Computed values

(311) eta-carbide-type Ti4Cu2O surface / r2SCAN meta-GGA / surface energy γ: 2.20 J m⁻²
BaLaScRuSiO3 (space group P4/nmm), (001) surface / r2SCAN meta-GGA / surface energy γ: 0.62 J m⁻²
(121) CdAl2SiP4 surface (space group I-4) / r2SCAN+rVV10 / surface energy γ: 1.10 J m⁻²
(210) ScIr2Al surface (space group Fm-3m) / r2SCAN meta-GGA / surface energy γ: 2.47 J m⁻²
(100) ZrFeSb surface (space group F-43m) / r2SCAN meta-GGA / surface energy γ: 1.56 J m⁻²
Zn2SnGeN4 (space group Pc), (230) surface / r2SCAN+rVV10 (remark: may be polar) / surface energy γ: 2.04 J m⁻²
(110) Tl11CuPa4F32 surface (space group Pm) / r2SCAN meta-GGA / surface energy γ: 0.16 J m⁻²
(011) double perovskite strontium iron tungstate surface / r2SCAN meta-GGA / surface energy γ: 1.04 J m⁻²